First-principles data

trigonal Se(10-10)/orthorhombic As2O5(110) heterojunction, lattice match 2 by r²SCAN+rVV10 with HSE06 band edges → valence-band offset (Se minus As2O5) 3.56 eV, conduction-band offset (Se minus As2O5) 1.35 eV
orthorhombic GdAlO3(100)/cubic BaSnO3(110) heterojunction by r²SCAN+rVV10 with HSE06 band edges (remark: 4f levels left out) → valence-band offset (GdAlO3 minus BaSnO3) 0.563 eV, conduction-band offset (GdAlO3 minus BaSnO3) 4.81 eV
CoNi in Pmma, #51, (001) face by DFT-PBEsol → specific surface energy 2.57 J m-2
HfS2/ZrSeS heterobilayer by r²SCAN+rVV10 with HSE06 band edges → conduction-band offset (HfS2 minus ZrSeS) -0.00558 eV
In0.75Ga0.25As0.4375P0.5625/In0.5Al0.5As0.75P0.25 interface grown on InP(001) by HSE06+SOC → conduction-band offset (In0.5Al0.5As0.75P0.25 minus In0.75Ga0.25As0.4375P0.5625) 0.478 eV, valence-band offset (In0.75Ga0.25As0.4375P0.5625 minus In0.5Al0.5As0.75P0.25) 0.111 eV, calculated energy gap of In0.75Ga0.25As0.4375P0.5625 0.999 eV, calculated energy gap of In0.5Al0.5As0.75P0.25 1.59 eV
hexagonal BeO(10-10)/tetragonal Ca3BN3(100) interface by r²SCAN+rVV10 → work per unit area to separate the interface into two free surfaces 1.39 J m-2, minimum interfacial distance 1.61 Å, interfacial dipole energy 1.12 eV
TiWC2 in P63/mmc, #194, partner: Ni(001), face: (0 0 1) by a learned potential, on a structure that it relaxed and DFT didn't → work of adhesion to Ni(001) from a machine-learning potential (structure relaxed with the potential, not with DFT) 3.11 J m-2, ratio of work of adhesion to work of cohesion for the interface with Ni(001) (relaxed and evaluated with a machine-learning interatomic potential, without DFT relaxation) 0.58, interface energy with Ni(001) from a machine-learned potential (structure relaxed with that potential, not DFT) 3.87 J m-2
MoO3/Cu2WS4 heterobilayer by r²SCAN+rVV10 (remark: unreliable, as it has next to no gap) → interlayer binding energy 9.79 meV/Å², d_interlayer 2.99 Å, interface dipole potential step 1.22 eV
orthorhombic Sr2SnS4(010)/rhombohedral MgTiO3(10-14) heterojunction by r²SCAN+rVV10 with HSE06 band edges → valence-band offset (Sr2SnS4 minus MgTiO3) 2.41 eV, conduction-band offset (Sr2SnS4 minus MgTiO3) 0.732 eV
cubic K2O(110)/orthorhombic Rb2S3(110) interface, lattice match 2 by r²SCAN+rVV10 → work per unit area to separate the interface into two free surfaces 0.394 J m-2, minimum interfacial distance 2.63 Å, interfacial dipole energy -0.0795 eV
Zr2W3Si in P4332, (100) surface by DFT (r2SCAN) → work function φ 3.79 eV
face-centered cubic Al(110)/cubic SiC2N4(110) interface by r²SCAN+rVV10 with HSE06 band edges (remark: this method failed a lab check: a barrier's change between two metals on one substrate) → n-type barrier height 2.52 eV, p-type barrier height 3.05 eV
hexagonal Re(10-10)/hexagonal ZrNi3(0001) interface by r²SCAN+rVV10 → work per unit area to separate the interface into two free surfaces 5.23 J m-2, minimum interfacial distance 2.51 Å, work function difference (Re minus ZrNi3) 0.136 eV
rutile-type IrO2(101)/orthorhombic Bi2TeO6(110) interface by r²SCAN+rVV10 → minimum interfacial distance 1.98 Å, interfacial dipole energy 0.829 eV
cubic RuAl(100)/cubic ZnSe(110) interface by r²SCAN+rVV10 → minimum interfacial distance 2.41 Å, interfacial dipole energy -0.580 eV
cubic KMgF3(100)/hexagonal ZnS(10-10) [4H polytype] heterojunction by r²SCAN+rVV10 with HSE06 band edges → valence-band offset (KMgF3 minus ZnS) -3.69 eV, conduction-band offset (KMgF3 minus ZnS) 2.67 eV